Computed values

Crystal & Symmetry & Functional & Result \\
\hline
monoclinic TiZrO$_{4}$ & C2/m & DFT-r2SCAN & mean Zr Bader volume 10.7 Å3; mean Ti Bader volume 7.2 Å3; mean O Bader volume 15.2 Å3 \\
Ba2ScAsO6 & Fm-3m & r2SCAN shifted to the HSE06 gap & photon energy hν at the 10 per micron onset of direct absorption 5.85 eV; direct optical absorption coefficient α at λ = 589 nm 0.00 per μm; ideal PCE at 0.5 μm absorber thickness (direct transitions only) 0.0 % \\
Rb3InO3 & C2/m & DFT-r2SCAN & EFG V$_{zz}$ (In) 15.3 ×10²¹ V/m²; EFG asymmetry parameter η at the In site 0.17; In quadrupolar coupling constant C$_{Q}$ (absolute value) 285 MHz; In NQR frequency ν$_{NQR}$ (highest line) 47.4 MHz \\
Ac2UO6 & Immm & DFT-HSE06 & calculated E$_{g}$ 3.1 eV \\
rhombohedral PtV$_{3}$Hf$_{2}$ & R$\bar{3}$m & DFT-r2SCAN & EFG V$_{zz}$ (Hf) -9.34 ×10²¹ V/m²; EFG asymmetry parameter η at the Hf site 0.00; Hf quadrupolar coupling constant C$_{Q}$ (absolute value) 761 MHz; Hf NQR frequency ν$_{NQR}$ (highest line) 163 MHz; EFG V$_{zz}$ (V) -2.00 ×10²¹ V/m²; EFG asymmetry parameter η at the V site 0.43 \\
orthorhombic InZnNb$_{6}$ & Cmmm & DFT-r2SCAN & atomic volume 18 Å3/atom \\
NaLi2Bi & Fm-3m & DFT-r2SCAN & energy offset between the first and second valence bands 0.00 eV \\
hexagonal Zr$_{4}$SiC$_{2}$Sb & P$\bar{6}$m2 & DFT-r2SCAN & Fermi-level DOS including spin-orbit effects 0.47 per eV per atom \\
orthorhombic Cu$_{2}$Gd & Imma & DFT-r2SCAN & C$_{44}$ 15.9 GPa; C$_{55}$ 27.9 GPa; C$_{66}$ 15.7 GPa \\
Dy6Zn23 & Fm-3m & DFT-r2SCAN & E$_{form}$ -0.4 eV/atom \\
triclinic Mo$_{4}$CoK$_{4}$O$_{15}$ & P$\bar{1}$ & r2SCAN+U & C$_{11}$ 53.2 GPa; C$_{12}$ 24.3 GPa; C$_{13}$ 24.6 GPa; C$_{22}$ 85.5 GPa; C$_{23}$ 38.1 GPa; C$_{33}$ 86.0 GPa \\
tetragonal PdNi$_{6}$V & P4/mmm & DFT-r2SCAN & mean net atomic charge of V from Bader analysis 1.16 e; mean net atomic charge of Ni from Bader analysis -0.13 e; mean net atomic charge of Pd from Bader analysis -0.37 e \\